formula  space group  method  result
LaScAg2  P4/mmm, tetragonal  DFT (r2SCAN)  electric field gradient V_zz at La -16.1 ×10²¹ V/m²; η_Q(La) 0.00; absolute value of the nuclear quadrupole coupling constant of lanthanum 80.1 MHz; La NQR frequency ν_NQR (highest line) 17.2 MHz; electric field gradient V_zz at Sc 1.79 ×10²¹ V/m²; η_Q(Sc) 0.00
CuAu8Si2  Immm  DFT (r2SCAN)  electric field gradient V_zz at Cu -1.72 ×10²¹ V/m²; η_Q(Cu) 0.23; absolute value of the nuclear quadrupole coupling constant of copper 9.17 MHz; Cu NQR frequency ν_NQR (highest line) 4.62 MHz; electric field gradient V_zz at Si -1.63 ×10²¹ V/m²; η_Q(Si) 0.77
Ba(OH)Br·2H2O  P4/nmm, tetragonal  r²SCAN+rVV10  electric field gradient V_zz at Ba 0.59 ×10²¹ V/m²; η_Q(Ba) 0.00; absolute value of the nuclear quadrupole coupling constant of barium 3.35 MHz; Ba NQR frequency ν_NQR (highest line) 1.68 MHz; electric field gradient V_zz at Br -3.43 ×10²¹ V/m²; η_Q(Br) 0.00
LiAgHfTe3  P21/m  r²SCAN+rVV10  electric field gradient V_zz at Hf -8.41 ×10²¹ V/m²; η_Q(Hf) 0.95; absolute value of the nuclear quadrupole coupling constant of hafnium 685 MHz; Hf NQR frequency ν_NQR (highest line) 132 MHz